With r2SCAN+rVV10, we obtain for Ba₃CaOCl₆ (#186) a theoretical Eg of 5.21 eV. With HSE06, we obtain for potassium niobium selenide (KNbSe₂) (#194) a theoretical Eg of 1.20 eV. Calculations on intermetallic Lu₂Au₃ (#139) with r2SCAN yield a theoretical Eg of 0.00 eV. With r2SCANh, we obtain for HgSnP₂Se₆ (#2) a theoretical Eg of 2.13 eV. With HSE06, we obtain for LiCa4Sb2N (I-4m2) a theoretical Eg of 1.19 eV. Calculations on Rb4UO5 (I4) with HSE06 yield a theoretical Eg of 4.02 eV. With r2SCAN, we obtain for yttrium ruthenium germanide (Y₂Ru₃Ge₅) (#72) a theoretical Eg of 0.00 eV. With r2SCAN, we obtain for K₂ZnOS (#69) a theoretical Eg of 2.06 eV.